Calculated properties

Formula  Symmetry  Case  Theory  Remark  Result
SrAg$_2$Ga  #166  +0.8% uniaxial strain along [1-100]  HSE06  -  mean density of states in a window of roughly ±0.2 eV centred on E$_F$ 0.457 states/eV per atom; Fermi velocity averaged over the Fermi surface 7.248 10⁵ m/s; E(ε) − E(0) 0.610 meV per atom; uniaxial tensile stress (negative in compression) 0.867 GPa
HfRh$_4$Zn$_2$Ga  #123  -  r2SCAN  -  mean density of states in a window of roughly ±0.2 eV centred on E$_F$ 0.193 states/eV per atom
FeSi2  Fm-3m  -  HSE06  -  mean density of states in a window of roughly ±0.2 eV centred on E$_F$ 0.687 states/eV per atom; Fermi velocity averaged over the Fermi surface 5.372 10⁵ m/s
GaAgTe$_4$  #10  at 1 GPa  TM  -  mean density of states in a window of roughly ±0.2 eV centred on E$_F$ 0.444 states/eV per atom
B$_5$P$_3$NSb  #160  -  LDA  -  mean density of states in a window of roughly ±0.2 eV centred on E$_F$ 0.075 states/eV per atom
hcp Ag  -  +2% biaxial strain in the (11-20) plane, other dimensions held  HSEsol  -  mean density of states in a window of roughly ±0.2 eV centred on E$_F$ 0.254 states/eV per atom; Fermi velocity averaged over the Fermi surface 14.45 10⁵ m/s; E(ε) − E(0) 9.136 meV per atom; mean in-plane stress σ$_∥$ (positive = tensile) 4.058 GPa
Hf2Ta3Pt  R-3m  -  LDA  -  mean density of states in a window of roughly ±0.2 eV centred on E$_F$ 0.734 states/eV per atom
Ga$_2$Al$_2$N$_3$Sb  #38  -  optB88-vdW  doubtful  mean density of states in a window of roughly ±0.2 eV centred on E$_F$ 0.250 states/eV per atom
TiRu$_3$B  #221  -  PBEsol  -  mean density of states in a window of roughly ±0.2 eV centred on E$_F$ 0.593 states/eV per atom; Hill shear modulus 159.8 GPa; VRH-averaged elastic modulus E 398.8 GPa; c$_{11}$ 543.0 GPa; c$_{12}$ 124.1 GPa; c$_{44}$ 133.2 GPa
1T-PtSe2  P-3m1  -  vdW-DF2  -  mean density of states in a window of roughly ±0.2 eV centred on E$_F$ 0.093 states/eV per atom
Cu$_2$CdGeSeSTe$_2$  #8  -  BLYP  -  mean density of states in a window of roughly ±0.2 eV centred on E$_F$ 0.055 states/eV per atom
KAgAlF$_6$  #5  -  optB88-vdW  -  mean density of states in a window of roughly ±0.2 eV centred on E$_F$ 0.783 states/eV per atom
GdCu$_2$In  #225  -  HSE06  -  mean density of states in a window of roughly ±0.2 eV centred on E$_F$ 0.272 states/eV per atom; near-E$_F$ spin polarization -14.21 %; max. atomic spin moment m$_s$ 7.097 μ_B
MnP-type VS  -  -0.5% biaxial strain in the (001) plane  PBEsol  -  mean density of states in a window of roughly ±0.2 eV centred on E$_F$ 0.897 states/eV per atom; E(ε) − E(0) 0.590 meV per atom; mean in-plane stress σ$_∥$ (positive = tensile) -1.441 GPa
ScZr$_2$N$_3$  #164  on the lattice of YZr2N3  r2SCAN  -  mean density of states in a window of roughly ±0.2 eV centred on E$_F$ 0.284 states/eV per atom
IrAl$_2$  #71  on the lattice of NiAl2  PBEsol  -  mean density of states in a window of roughly ±0.2 eV centred on E$_F$ 0.319 states/eV per atom; Fermi velocity averaged over the Fermi surface 5.497 10⁵ m/s